First-principles data

r²SCAN+rVV10 predicts that an unsupported 4-cation-layer HfO$_2$ (110) slab cleaved from the tetragonal P42/nmc phase (indices based on a 3.6 × 3.6 × 5.2 Å unit cell, bare surfaces, symmetry preserved) (remark: not checked against measurements; keeps its phase only while its symmetry is held) has a d_1,2 (cation layers numbered from the surface, mean of both surfaces) of 2.592 Å and a d_2,3 (cation layers numbered from the surface, mean of both surfaces) of 2.554 Å. r²SCAN+rVV10 gives an m-Hf$_{0.5}$Zr$_{0.5}$O$_2$ ($\bar{1}$11) slab in vacuum (P21/c, 3 cation layers) (Hf and Zr ordered on alternate planes, bare slab with its in-plane cell relaxed, areas taken before relaxation) (remark: not checked against measurements) a d_1,2 (cation layers numbered from the surface, mean of both surfaces) of 3.197 Å. r²SCAN+rVV10 predicts that an unsupported 6-cation-layer (100) slab cleaved from ferroelectric o-ZrO$_2$ (Pca21) (bulk polarization along c, pristine surfaces) (remark: not checked against measurements) has a d_1,2 (cation layers numbered from the surface, mean of both surfaces) of 2.670 Å, a d_2,3 (cation layers numbered from the surface, mean of both surfaces) of 2.660 Å and a d_3,4 (cation layers numbered from the surface, mean of both surfaces) of 2.653 Å.